Computed values

## BaGeF$_6$(11-20) with a ScPt(111) overlayer
r2SCAN+rVV10 results
remark: this method failed a lab check: work of separation
ideal work of separation: 1.46 J/m2

## SrIn$_2$P$_2$(0001) with a DyCl$_3$(001) overlayer
r2SCAN+rVV10 results
ideal work of separation: 0.49 J/m2
shortest interfacial contact distance: 2.67 Å
interface dipole potential: 0.48 eV

## Cu$_3$TaSe$_4$(110) with a TaSi$_2$(10-10) overlayer
r2SCAN+rVV10 results
remark: this method failed a lab check: work of separation
ideal work of separation: 1.57 J/m2

## CaIn$_2$P$_2$(0001) with a Ru(0001) overlayer
r2SCAN+rVV10 results
remark: this method failed a lab check: work of separation
ideal work of separation: 2.71 J/m2